Calculated properties

When the (110) surface of Zn2TiO4 in Imma (ending in half a plane of Zn over ZnTiO4, from the bulk band edges) is calculated with r²SCAN, the electron affinity is 4.10 eV.